DFT results

## N_O-H complex near the a-HfO<sub>2</sub>/a-InGaZn<sub>4</sub>O<sub>7</sub> interface, 6.7 Å from interface 1 on the amorphous InGaZn<sub>4</sub>O<sub>7</sub> side
HISS results
remark: one site in one model; includes a wider rearrangement of the stack; the passivant doesn't stay bonded at the defect; its depth differs with its charge; not checked against measurements
E<sub>b</sub>(H) at constant q = +3 (vs. free H atom, E<sub>b</sub> > 0 means bound): 4.22 eV
E<sub>b</sub>(H) at constant q = +2 (vs. free H atom, E<sub>b</sub> > 0 means bound): 3.88 eV
energy released on binding a free H atom, with the Fermi level at the valence-band maximum of amorphous InGaZn<sub>4</sub>O<sub>7</sub>: 5.91 eV
binding energy with respect to atomic H (positive = exothermic binding) at E<sub>F</sub> = E<sub>V</sub> + E<sub>g</sub>/2 of amorphous InGaZn<sub>4</sub>O<sub>7</sub>: 4.22 eV

## Si–C bond cleavage in the SiC or SiCO cluster model SiF<sub>3</sub>-CH<sub>2</sub>SiH<sub>3</sub> by F⁻ in aqueous solution, microsolvated by 3 extra waters, 1 mol/L etchant, associative route
ωB97M-V/SMD//B3LYP-D4 results
remark: this method missed its lab check
free energy of activation ΔG<sub>act</sub> (25 °C, max. rise from reactants or any prior minimum): 122.8 kJ mol⁻¹
log10 k (Eyring, per bond, k in s⁻¹, 25 °C, 1 M etchant): -8.7
log k<sub>2</sub> (Eyring, per bond, k<sub>2</sub> in M⁻¹ s⁻¹, 25 °C, infinite dilution): -6.6

## gas-phase dissociative ionization e⁻ + SiH3Ph → SiH3 + Ph⁺ + 2 e⁻
B2GP-PLYP-D3(BJ)//ωB97X-D3(BJ) results
remark: not checked against measurements
E<sub>th</sub> (thermochemical, 0 K): 12.33 eV

## Sr-doped wurtzite Zn<sub>0.67</sub>Mg<sub>0.33</sub>O with Sr on 8.33% of cation sites, fully relaxed, one Zn<sub>28</sub>Mg<sub>16</sub>Sr<sub>4</sub>O<sub>48</sub> SQS, uniform switching through the layered hexagonal (P6_3/mmc) structure
PBEsol results
remark: the same calculation in r2SCAN+rVV10 missed its lab check; real films switch at far lower fields
intrinsic coercive field from the maximum slope of the switching path, forward: 12.3 MV/cm
intrinsic coercive field from max. dE/dP along the path, backward switching: 13.3 MV/cm

## CrB-type CaSi in Cmcm, (111) top surface, current in that plane and perpendicular to [1-10], single crystal with fully diffuse surfaces
r²SCAN + a Boltzmann size-effect model results
remark: not checked against measurements; its bulk resistivity comes from a calculation that missed its lab check
line resistivity at 295 K (5 nm CD, aspect ratio 1): 92.1 μΩ-cm
line resistivity at 295 K (10 nm CD, aspect ratio 1): 63.1 μΩ-cm
line resistivity at 295 K (20 nm CD, aspect ratio 1): 48.2 μΩ-cm

## Mo(110), with half a layer of O in threefold hollows (2×1), C atom (bonded to O and Ru, and to 2 Mo of the surface) of intact adsorbed tricarbonyl(1,3-cyclohexadiene)ruthenium, coverage 0.89 per nm²
r²SCAN ΔSCF on r²SCAN+rVV10 geometries results
remark: not checked against measurements; at best metastable, as a reacted form is lower
core-level C 1s binding-energy shift (relative to C bonded to O and Ru in gaseous Ru(chd)(CO)3, after adding the adsorbate-free surface's work function): -2.60 eV
initial-state part of the C 1s shift (relative to C bonded to O and Ru in gaseous Ru(chd)(CO)3, after adding the adsorbate-free surface's work function): 0.70 eV
final-state (screening) part of the C 1s shift (relative to C bonded to O and Ru in gaseous Ru(chd)(CO)3, after adding the adsorbate-free surface's work function): -3.30 eV

## gas-phase dissociative electron attachment e⁻ + nBuSH → nBu + SH⁻, parent molecule: 1-butanethiol
r²SCAN-D4//ωB97X-D3(BJ) results
remark: not checked against measurements
E<sub>th</sub> (thermochemical, 0 K): 0.69 eV

## amorphous In-Ga-Zn oxide (In:Ga:Zn = 5:1:6), O atom (neighbours Ga at 1.80 Å (which has 3 O), Zn at 2.10 Å (4 O), In at 2.32 Å (6 O), In at 2.34 Å (6 O); 2.58 Å from the defect) at an O vacancy (charge +1; the missing O was bonded to 1 In, 1 Ga and 2 Zn; nearest metals Ga at 1.7 Å, Zn at 1.8 Å, Zn at 2.0 Å, In at 2.6 Å and Zn at 3.3 Å)
r²SCAN results
remark: a learned potential made the glass; this form is never the stable one in HSE06
site-projected s spin magnetisation (PAW sphere): 0.003 electrons
p-orbital spin population in the atom's PAW sphere: 0.051 electrons

## an O vacancy with 2 N in place of 2 O beside it near the interface of amorphous Al2O3 on amorphous InGaZnO4, 6.4 Å into the amorphous InGaZnO4 from interface 1
HISS results
remark: one site in one model; includes a wider rearrangement of the stack; an unsure charge correction; the same calculation in HSE06 missed its lab check
(+4/+3) charge transition level above the VBM of amorphous InGaZnO<sub>4</sub>: 1.94 eV
(+3/0) charge transition level above the VBM of amorphous InGaZnO<sub>4</sub>: 2.50 eV

## gaseous Ni(C12H28NP2SeTe)2 (C12H28NP2SeTe has SMILES CC(C)P(=[Se])(N=P([Te-])(C(C)C)C(C)C)C(C)C), from the crystal with space group P-1, 1 formula unit per primitive cell
r²SCAN on an unrelaxed geometry taken from a crystal results
energy of the S = 1 state relative to the S = 0 state: 63 kJ/mol

## elementary step Ta(NH<sub>3</sub>)Cl<sub>2</sub>* → Ta(NH<sub>3</sub>)Cl* + Cl* on the N-terminated (10-11) surface of ε-phase TaN
optB88-vdW//rev-vdW-DF2 results
remark: this method puts whole depositions too far uphill
reaction energy with each species adsorbed separately: -0.37 eV

## the reaction Ti(N(CH3)2)2Cl2* → Ti(N(CH3)2)2Cl* + Cl* on Al-terminated γ-TiAl(110)
rev-vdW-DF2 results
remark: this method missed its lab check
transition-state energy relative to the adsorbed reactant: 0.56 eV
E<sub>a</sub>,app (from the gas-phase reactant): -1.76 eV

## gaseous Mo(O)EtCl⁻, rearranged, anion of: chloro(ethyl)oxomolybdenum
ωB97M-V//ωB97X-D3(BJ) results
spin multiplicity of the lowest electronic state: 2

## amorphous indium gallium zinc oxide with an atomic ratio of In:Ga:Zn = 1:1:4, O atom (bonded to 1 Ga and 2 Zn; 2.07 Å from the defect) at interstitial H (charge +1; as a hydroxyl; nearest metals Zn at 2.5 Å, Zn at 2.5 Å, In at 2.6 Å, Zn at 2.7 Å and In at 2.7 Å)
LAK on r²SCAN geometries results
remark: such values missed their lab check; a learned potential made the glass; includes a lasting rearrangement of the glass
¹⁷O QCC (C_Q): 3.57 MHz

## the aqueous cleavage of the Hf-O bond of Hf(OH)3-OHf(OH)3 (a cluster model of HfO2) by H2O2 (keeping its O-O bond), 3 further explicit waters, etchant at 1 mol/L, a path on which the metal first binds the new group
PBE0-D3(BJ)/SMD//B3LYP-D4 results
remark: this method missed its lab check; the metal has fewer neighbors than in many solids, so may react far more easily than its film; the metal may hold too few waters; ωB97M-V's barriers on metals are below measured ones; forms with a further bridge, which can be much lower, were left out
free energy of activation ΔG<sub>act</sub> (25 °C, max. rise from reactants or any prior minimum): 47.6 kJ mol⁻¹
log10 k (Eyring, per bond, k in s⁻¹, 25 °C, 1 M etchant): 4.5

## pristine (100) surface of TiN, bis(ethylcyclopentadienyl)ruthenium adsorbed on a full inhibitor layer of butanal (bound by butanal → C4H7O* + ½ H2; 5.6 per nm²), 1.78 nm² supercell
optB88-vdW//r²SCAN+rVV10 results
remark: not checked against measurements
ΔE<sub>ads</sub> for the molecularly adsorbed state (negative = stable): -1.06 eV